Formula & Space group & Case & Method & Remark & Change in relaxed work of separation per Cr atom (bulk-to-surface segregation energy, negative if embrittling) [eV] & Relative change in relaxed work of separation with respect to the pure crystal [%] \\
\hline
Mo & Im-3m & cleavage through a sheet of Cr on Mo sites in the (100) plane, 2.52 Cr per nm² or 1 per 4 primitive cells of the plane, neutral cell, cut between atomic planes 1.58 Å apart & RPBE on rescaled r2SCAN geometries & the same calculation in r2SCAN missed its lab check; may be of another magnetic state & -0.49 & -3.3 \\